Computed values

With r²SCAN, we obtain for an O atom (bonded to 2 In and 1 Ga; 2.21 Å from the defect) at an O vacancy holding two H (charge 0; as two H on metals; the missing O was bonded to 3 In and 1 Zn; nearest metals In at 1.8 Å, Zn at 2.0 Å, In at 2.2 Å, In at 2.6 Å and Ga at 3.5 Å) in amorphous InGaZnO4 (remark: not checked against measurements; a learned potential made the glass; includes a lasting rearrangement of the glass; with the core hole its sign may differ) an initial-state O 1s core-level binding energy shift relative to the O average in the defect-free film of -0.28 eV and an initial-state oxygen 1s core-electron binding energy minus that of the same atom without the defect of 0.09 eV.